First-principles data

We ran GFN1-xTB (tight binding) on an atomically thin sheet of ordered MoS<sub>1.5</sub>Se<sub>0.5</sub> (-2.4% biaxial strain in its plane) and found that its strain energy per atom is 12.27 meV atom⁻¹ and its avg. in-plane σ<sub>2D</sub> (tension > 0) is -2.728 N/m. When ordered Sn<sub>0.375</sub>Si<sub>0.125</sub>Ge<sub>0.5</sub> [Cm] (+1% biaxial strain in the (001) plane, other dimensions held) is calculated with WC, the strain energy per atom is 2.164 meV atom⁻¹ and the direction-averaged in-plane stress σ<sub>ip</sub> (positive for tension) is 1.224 GPa. When Co2Ni3Si10 [C2/m] (+2% biaxial strain in the (001) plane) is calculated with GFN1-xTB (tight binding), the strain energy per atom is 3.695 meV atom⁻¹ and the direction-averaged in-plane stress σ<sub>ip</sub> (positive for tension) is 1.982 GPa. We ran PET-MAD-S 1.6 (machine-learned potential) on ordered In<sub>0.5</sub>Al<sub>0.5</sub>P [P3m1] (+2% biaxial strain in the (11-20) plane, other dimensions held) and found that its strain energy per atom is 9.744 meV atom⁻¹ and its direction-averaged in-plane stress σ<sub>ip</sub> (positive for tension) is 3.236 GPa.